DFT results

an O vacancy with added 2 H near the interface of amorphous HfO2 on amorphous SiO2, 5.5 Å into the amorphous HfO2 from interface 1 / TASK (remark: one site in one model; a metastable level in HSE06; the same calculation in HSE06 missed its lab check) / E_t − E_v (+2/+1), a-HfO2 4.51 eV / E_t − E_v (+1/0), a-HfO2 1.95 eV